First-principles data

In the lab, Al2Se3 (wurtzite, P63mc) shows a band gap of 3.1 eV (298 K).
Q: What does HSE06 give for Al2Se3 (I41md)?
A: The computed largest energy gap near the Fermi level is 3.518 eV and the computed energy separation between the highest filled and lowest empty states is 3.518 eV.

Q: What does PBEsol give for P at the Ru position (P_{Ru}) in RuLaBa2O6 (P-1, triclinic) (site fraction 1/4) (remark: not the ground state)?
A: The computed largest energy gap near the Fermi level is 0.257 eV and the computed energy separation between the highest filled and lowest empty states is 0.257 eV.

Task: estimate the PBEsol result for Ni substituting for Co in K2AuCoO4 (Pm) (1 in 4) (remark: doubtful).
Answer: computed largest energy gap near the Fermi level 0.384 eV

Q: What does r2SCAN+D3(BJ) give for In substituting for Si in SiS2 (P21/c) (12.5% In)?
A: The computed largest energy gap near the Fermi level is 2.989 eV and the computed energy separation between the highest filled and lowest empty states is 0.041 eV.

Task: estimate the HSEsol result for Bi at the Zr position (Bi_{Zr}) (site 1 of 2) in TiZr2SiO8 (Cmm2, orthorhombic) (site fraction 1/8).
Answer: computed largest energy gap near the Fermi level 1.435 eV, computed energy separation between the highest filled and lowest empty states 0.889 eV, net μ_spin per cell 1 μB and largest local magnetic moment (spin contribution) 0.174 μB

Task: estimate the PBEsol result for a neutral Li vacancy (site 2 of 6) in Li6CuB4O10 (P1) (42-atom cell).
Answer: computed largest energy gap near the Fermi level 2.857 eV and computed energy separation between the highest filled and lowest empty states 0.000 eV

Experiment gives WO3 (P21/c) a band gap of 2.7 eV (indirect).
Task: estimate the PBEsol+SOC result for tetragonal WO3 (P4/ncc).
Answer: computed largest energy gap near the Fermi level 1.067 eV and computed energy separation between the highest filled and lowest empty states 1.067 eV

Task: estimate the HSE06 result for a neutral Se vacancy (V_{Se}) in Zn4S2SeTe (P-4m2, tetragonal) (32-atom supercell).
Answer: computed largest energy gap near the Fermi level 2.154 eV and computed energy separation between the highest filled and lowest empty states 2.154 eV

Task: estimate the HSE06 result for S at the Te position (S_{Te}) in Al2CuAgTe4 (I-4, tetragonal) (site fraction 1/16).
Answer: computed largest energy gap near the Fermi level 2.070 eV and computed energy separation between the highest filled and lowest empty states 2.070 eV

Q: What does r2SCAN+D3(BJ)-ATM give for Y substituting for In (site 1 of 2) in In2GaAl5N8 (Cm) (1 in 4)?
A: The computed largest energy gap near the Fermi level is 2.642 eV and the computed energy separation between the highest filled and lowest empty states is 2.642 eV.

Q: What does HSE06 give for K at the Sr position (K_{Sr}) in V2SrO6 (C2/m, monoclinic) (site fraction 1/6)?
A: The computed largest energy gap near the Fermi level is 3.213 eV, the computed energy separation between the highest filled and lowest empty states is 0.061 eV, the net μ_spin per cell is 1 μB and the largest local magnetic moment (spin contribution) is 0.242 μB.

Experiment gives BaZrO3 (Pm-3m) a band gap of 5.3 eV (cubic perovskite).
Q: What does B1WC give for cubic BaZrO3 (Pm-3m)?
A: The computed largest energy gap near the Fermi level is 4.539 eV and the computed energy separation between the highest filled and lowest empty states is 4.539 eV.

Q: What does r2SCAN give for a neutral Se vacancy (site 5 of 5) in W3MoS3Se5 (P3m1) (36-atom cell)?
A: The computed largest energy gap near the Fermi level is 0.434 eV and the computed energy separation between the highest filled and lowest empty states is 0.434 eV.

Q: What does EV93 give for In at the Ge position (In_{Ge}) (site 4 of 6) in Ge5Si (C2, monoclinic) (site fraction 1/40)?
A: The computed largest energy gap near the Fermi level is 0.553 eV and the computed energy separation between the highest filled and lowest empty states is 0.000 eV.

Task: estimate the HSE06 result for a neutral Sc vacancy (V_{Sc}) (site 2 of 3) in ordered Sc0.5Al0.5N (P2/m, monoclinic) (32-atom supercell) (remark: doubtful: the moment doesn't fit the electron count, so bands are partly filled on this k-mesh).
Answer: computed largest energy gap near the Fermi level 1.300 eV, computed energy separation between the highest filled and lowest empty states 0.000 eV, net μ_spin per cell 2.75 μB and largest local magnetic moment (spin contribution) 0.634 μB

Task: estimate the r2SCAN result for N at the O position (N_{O}) (site 1 of 4) in TiZr2GeO8 (Cmm2, orthorhombic) (site fraction 1/16).
Answer: computed largest energy gap near the Fermi level 1.839 eV and computed energy separation between the highest filled and lowest empty states 1.839 eV

Q: What does HSE06 give for W at the Ti position (W_{Ti}) in ilmenite-type TiNiO3 (site fraction 1/8) (remark: not the ground state; doubtful)?
A: The computed largest energy gap near the Fermi level is 2.701 eV, the computed energy separation between the highest filled and lowest empty states is 0.845 eV, the net μ_spin per cell is 14 μB and the largest local magnetic moment (spin contribution) is 1.713 μB.

Task: estimate the HSE06 result for N at the O position (N_{O}) in ZrCaTeO6 (P312, trigonal) (site fraction 1/18).
Answer: computed largest energy gap near the Fermi level 2.993 eV, computed energy separation between the highest filled and lowest empty states 2.993 eV, net μ_spin per cell 1 μB and largest local magnetic moment (spin contribution) 0.722 μB

Q: What does PBEsol give for Nb at the Ti position (Nb_{Ti}) in TiBaN2 (P4/nmm, tetragonal) (site fraction 1/8) (remark: doubtful: the cell isn't fully relaxed)?
A: The computed largest energy gap near the Fermi level is 0.441 eV and the computed energy separation between the highest filled and lowest empty states is 0.000 eV.

Task: estimate the DD-RSH-CAM result for BaH2I2O7 (C2/c, monoclinic).
Answer: computed largest energy gap near the Fermi level 6.614 eV and computed energy separation between the highest filled and lowest empty states 6.614 eV

Q: What does TASK give for Bi2RbCsS4 (C2, monoclinic)?
A: The computed largest energy gap near the Fermi level is 3.019 eV and the computed energy separation between the highest filled and lowest empty states is 3.019 eV.

Q: What does r2SCAN give for Se at the F position (Se_{F}) in a sheet of UO2F2 (site fraction 1/14)?
A: The computed largest energy gap near the Fermi level is 1.113 eV and the computed energy separation between the highest filled and lowest empty states is 0.744 eV.

When undoped Sc2S3 (Fddd) is measured, the band gap is 2.78 eV.
Q: What does r2SCAN+D3(BJ) give for Sb at the Sc position (Sb_{Sc}) (site 1 of 2) in Sc2S3 (Fddd, orthorhombic) (site fraction 1/16)?
A: The computed largest energy gap near the Fermi level is 1.035 eV and the computed energy separation between the highest filled and lowest empty states is 1.035 eV.

Task: estimate the HSE06 result for S at the Br position (S_{Br}) (site 1 of 2) in AgNa2SbBr6 (R3, rhombohedral) (site fraction 1/24).
Answer: computed largest energy gap near the Fermi level 2.339 eV and computed energy separation between the highest filled and lowest empty states 0.000 eV